| compound | symmetry | system | functional | remark | result |
|---|---|---|---|---|---|
| 8-formula-unit anatase TiO<sub>2</sub> cell containing 2 Ga_Ti and 1 oxygen vacancy (V_O) | - | most stable of the configurations tested, unstressed C2/m structure, axes as in ideal anatase with a ≤ b, single-domain constant-strain values at 0 K | DFT (LDA) | the same calculation in r2SCAN+rVV10 missed its lab check; the anatase cell is probably only metastable | secant permittivity along b between ±1 MV/cm 24.7; induced dielectric polarization P<sub>ind</sub> (E ∥ b, 1 MV/cm) 2.09 μC/cm2; energy storage density at 1 MV/cm along b 1.03 J/cm³ |
| gaseous TaH | - | - | ωB97M-V//PBE0-D3(BJ) | spin-orbit coupling is treated only roughly; a ground state's spin is unsure | energy of the quintet relative to the triplet 14.5 kJ/mol; open-shell broken-symmetry singlet energy relative to the triplet 32.5 kJ mol⁻¹ |
| amorphous indium-gallium oxide (1:1 In:Ga) | - | Ga atom (neighbours O at 1.84, 1.95, 2.02 and 2.06 Å; nearest metal Ga at 2.73 Å; 1.74 Å from the defect) with the most spin in its sphere at an O vacancy (charge +1; the missing O was bonded to 1 In and 2 Ga; nearest metals Ga at 1.7 Å, Ga at 1.8 Å, In at 2.5 Å, In at 3.5 Å and In at 3.8 Å) | LAK on r²SCAN geometries | not checked against measurements; a learned potential made the glass; the isotropic part lacks core polarization; this form is never the stable one in HSE06 | ⁶⁹Ga isotropic hyperfine coupling constant 1350 MHz; smallest-magnitude ⁶⁹Ga A-tensor principal value 1289 MHz; intermediate-magnitude principal value of the ⁶⁹Ga hyperfine tensor 1292 MHz; ⁶⁹Ga hyperfine principal value (largest in magnitude) 1468 MHz |
| CH<sub>3</sub>C(O)<sub>2</sub>CC(CH<sub>2</sub>)O on Mo(111) | - | - | RPBE//rev-vdW-DF2 | the same calculation in rev-vdW-DF2 missed its lab check | formation energy relative to CH<sub>4</sub>(g), H<sub>2</sub>O(g) and H<sub>2</sub>(g) 5.23 eV |
| (OH + H)/Si(100)-(2×1) with one pair on every dimer and all pairs oriented alike along the row | - | band of the bend of SiH bonded to three Si (4 modes per cell) at the reacting site after the step O-H* + MoO2Cl2 → O-MoO2Cl* + HCl, cell area 1.2 nm² | r²SCAN+rVV10 | the product may have lower forms | intensity-weighted band centre (harmonic) 618 cm⁻¹; harmonic frequency with H replaced by D 456 cm⁻¹ |
| interstitial H near the interface of orthorhombic Hf0.5Zr0.5O2(100) on amorphous SiO2 | - | 2.7 Å into the amorphous SiO2 from interface 2, bonded to 1 O at charge +1, bonded to 1 Si + 1 Zr at charge -1 | TASK | one site in one model; shallow levels aren't counted; its depth differs with its charge | lowest-energy charge state with the Fermi level at the valence-band maximum of orthorhombic Hf<sub>0.5</sub>Zr<sub>0.5</sub>O<sub>2</sub> 1 e; favored charge state at E<sub>F</sub> = E<sub>C</sub> of orthorhombic Hf<sub>0.5</sub>Zr<sub>0.5</sub>O<sub>2</sub> -1 e |
| gaseous In(SH) | - | name: (sulfanyl)indium | ωB97X-D3(BJ) | - | interatomic distance d(In-S) 2.463 angstrom |
| low-density amorphous InGaZnO<sub>4</sub> (4.75 g/cm³) | - | 24 Ga atoms, undefected host, quenched structure no. 3 | DFT-r2SCAN | not checked against measurements; a learned potential made the glass | standard deviation of per-atom Ga 1s binding-energy shifts in the initial-state approximation 0.23 eV; minimum minus mean Ga 1s binding energy in the initial-state approximation -0.38 eV; highest Ga 1s binding energy shift from the atoms' average in the initial-state approximation 0.45 eV |
| TaN | P-6m2, No. 187 | F<sub>i</sub> migration, along the fastest direction [001], p(F<sub>2</sub>) = 1 bar, assuming a dilute solution and no compound formation | r²SCAN + harmonic transition-state theory | not checked against measurements; a lower path may have been missed | log₁₀[Φ/(atoms m⁻¹ s⁻¹)] at 100 °C -46.2; log₁₀[Φ/(atoms m⁻¹ s⁻¹)] at 400 °C -17.7; log₁₀[Φ/(atoms m⁻¹ s⁻¹)] at 800 °C -4.4 |
| wurtzite GaN | - | substitutional iron impurity at the gallium site, charge -1, spin 2, about Cs symmetry, nucleus: Ga with 4 N at 1.91 to 1.96 Å, 3.17 Å from the atom with the most spin, mean of 2 alike | r²SCAN on HSE06 geometries | the isotropic part lacks core polarization; in a test radical the isotropic part was over 25% off the all-electron value | Fermi contact term for ⁶⁹Ga 12.7 MHz; Ga-69 dipolar hyperfine constant A<sub>dip</sub> (A∥ = A<sub>iso</sub> + 2A_dip) 0.71 MHz |
| the fcc Cu(111) / C11b WSi2(110) junction | - | listed from the bottom up, matched at 3:1 surface cells, strained by up to 1.9%, close-packed rows parallel | PBEsol + Landauer transport | the same calculation in r2SCAN missed its lab check on sharp joins of pure metals; an idealized interface; sensitive to the cell, as the crystal has few channels | specific resistance (resistance × area) 10.9 fΩ m²; average electron reflection coefficient, incident from the bottom Cu 93.9 %; R̄ (incident from the upper WSi<sub>2</sub>) 53.0 %; Landauer G/A 0.06750 ×10¹⁵ S/m² |
| hydroxylated monoclinic ZrO2(-111), with 4.5 bridging OH per nm² | - | reaction O-H* + AlMe2Cl → O-AlMeCl* + CH4 (first ligand exchange), 1.33 nm² cell | r²SCAN+rVV10 | this method missed its lab check on barriers; a lower path may exist | surface reaction barrier from the adsorbed reactant, E<sub>act</sub> 0.64 eV; transition-state energy relative to the separated reactants -1.96 eV; reverse activation barrier measured from the adsorbed final state 1.68 eV |
| clean (111) surface of aluminum | - | O atom (in MoO2; bonded to Mo, and to 2 Al of the surface; one of 2 alike) of the adsorbed product of the step MoO2Cl* → MoO2* + Cl* (earlier: MoO2Cl2 dissociates at its bond to Cl), 0.91 nm⁻² coverage | r²SCAN on r²SCAN+rVV10 geometries | the product may have lower forms | Bader effective charge of oxygen in the ground state -1.60 e; Bader atomic charge q(O) in the core-hole final state, hole charge counted -0.98 e; change in adsorbate Bader electron population from the ground state to the core-hole state (overestimates electron transfer) 0.69 |
| amorphous Al2O3 with 7.2 OH per nm² | - | reaction O-H* + Mo(MeCp)(CO)2(NO) → O-Mo(CO)2(NO)* + MeCpH (Mo(MeCp)(CO)2(NO) = dicarbonyl(methylcyclopentadienyl)(nitrosyl)molybdenum) at a full inhibitor layer of aniline (bound by aniline + OH* → C6H6N* + H2O; 4.5 per nm²), less one molecule per cell,, 1.11 nm² cell | rev-vdW-DF2//r²SCAN+rVV10 | not checked against measurements; from a constrained structure, not a true saddle; one patch of a glass that a learned potential made; the slab has a lower form | transition-state energy relative to the separated reactants 4.48 eV; E<sub>TS</sub> − E<sub>IS</sub>, with the adsorbed state as initial state (IS) 5.02 eV; shift of the transition-state energy by the inhibitor, inhibited less uninhibited surface, each at its best site 4.18 eV |
| aluminum- and antimony-doped TiO<sub>2</sub> anatase (1 Al and 1 Sb in place of titanium in 8 formula units) | - | energetically most favorable arrangement found, stress-free (P-42m), referred to the ideal anatase cell with a ≤ b | r²SCAN+rVV10 | not checked against measurements | cell length a 3.765 angstrom; lattice parameter b 3.765 angstrom; cell parameter along the c axis 9.614 angstrom; volume per formula unit 34.06 Å3 |
| B at the coincidence boundary between Mo (110) and TiN (001) | - | solute coverage 1 atom per 0.84 nm², 12:10 coincidence cell, 26.2° rotation, TiN strained -1.9% and -4.1% | RPBE | the same calculation in r2SCAN missed its lab check; an idealized interface, with no sites tried inside the TiN; the fracture surfaces are metastable | change in Griffith work of interfacial separation per solute atom (Rice-Wang, negative if embrittling), solute on the TiN fracture surface 4.09 eV |
| clean InP(001)-2×4 with mixed dimers | - | reaction Ga(C2H5)3(g) → Ga(C2H5)2* + C2H5* (dissociative adsorption; Ga(C2H5)2 goes to the P atom and C2H5 to the In atom) at the two atoms of one dimer (bare In and bare P), 2.77 nm² cell | r²SCAN+rVV10 | - | d(Ga–P) at the TS (bond formed) 2.43 angstrom; d(C–In) at the TS (bond formed) 2.48 angstrom; R(Ga-C) in the transition-state geometry, bond broken 2.29 angstrom; lower bound on the imaginary vibrational wavenumber of the transition state 480 cm⁻¹ |
| the gas-phase reaction GeMe3(CH2Ph) → GeMe3 + CH2Ph | - | - | PBE0-D3(BJ) | - | bond dissociation enthalpy (BDE) at 298 K 277.8 kJ mol⁻¹; ΔS of reaction at T = 298 K and p = 1 bar 184 J/(mol K) |
| gas-phase reaction Al(CH3)ClI → AlCl + CH3I | - | - | transition-state theory on ωB97M(2)//PBE0-D3(BJ) with Lindemann falloff | the same calculation in ωB97M-V missed its lab check on main-group rates; the program warned about an electronic state | log10 of the first-order rate constant in s⁻¹ at 300 °C under 100 Pa of N<sub>2</sub> -23.8 |
| silanol-terminated SiO<sub>2</sub>(101) in the α-cristobalite structure, α<sub>OH</sub> = 4.9 OH/nm² (single silanols only) | - | reaction O-SiPh(OMe)2* + H → O-SiPh(OMe)* + MeOH (ligand's removal by a hydrogen atom; following O-H* + SiPh(OMe)3 → O-SiPh(OMe)2* + MeOH; the grafted Si is bonded to one O of the surface), 1.63 nm² surface cell | r²SCAN+rVV10 | not checked against measurements | energy of reaction between isolated reactants and isolated products 0.98 eV |
| the reaction CH2CO* + O* → CHCO* + OH* on Pt(111) | - | - | harmonic transition-state theory on rev-vdW-DF2 | this method missed its lab check on barriers | log₁₀(k<sub>1</sub>/s⁻¹), forward step, per site with θ = 1 for each adsorbed reactant, T = 200 °C 1.2; log₁₀(k<sub>1</sub>/s⁻¹), forward step, per site with θ = 1 for each adsorbed reactant, T = 300 °C 3.3; log₁₀(k<sub>1</sub>/s⁻¹), forward step, per site with θ = 1 for each adsorbed reactant, T = 400 °C 4.7; base-10 logarithm of the per-site reverse rate constant in s⁻¹ at 300 °C and unit coverages 2.9 |
| vacuum-separated Hf<sub>0.5</sub>Zr<sub>0.5</sub>O<sub>2</sub> (101) slab containing 3 cation planes and constructed from the tetragonal structure (space group P42/nmc) | - | 3.6 × 3.6 × 5.2 Å cell setting, Hf/Zr ordered in alternate layers, 4 O removed per 45 Å² of each surface and 2 F added per atom removed | HSE06 on r²SCAN+rVV10 geometries | not checked against measurements; the film left that phase as it relaxed, and what it became depends on the search; the phase may yet survive in DFT; the k-mesh can miss a band edge | depth of the valence band maximum below the higher of the two surface vacuum levels 10.32 eV; ionisation energy on the lower-vacuum-level side 9.36 eV; electron affinity of the surface with the higher vacuum level 4.57 eV; depth of the conduction band minimum below the lower of the two surface vacuum levels 3.61 eV; calculated bandgap (counting any surface states) 5.75 eV |
| monoclinic HfO<sub>2</sub> | - | substitutional aluminum impurity at the hafnium site, charge +1, spin 1, about C1 symmetry, nucleus: Hf with 7 O at 2.01 to 2.29 Å, 4.08 Å from the atom with the most spin | DD-PBE0 on HSE06 geometries | a lower, rearranged state exists | local spin population from Voronoi analysis -0.013 electrons |
| amorphous indium-zinc oxide (5:1 In:Zn) | - | In atom (bonded to 6 O; 3.35 Å from the defect) at an O vacancy holding one H (charge +1; as H on metal; the missing O was bonded to 4 In; nearest metals In at 2.2 Å, In at 2.3 Å, In at 2.5 Å, In at 2.7 Å and Zn at 2.9 Å) | DFT-r2SCAN | not checked against measurements; a learned potential made the glass; without the cell's charged background, about 0.2 eV higher per unit of positive charge; with the core hole its sign may differ | initial-state In 1s core-level binding energy shift relative to the In average in the defect-free film -0.07 eV; In 1s binding energy shift in the initial-state approximation, relative to the same atom without the defect -0.07 eV |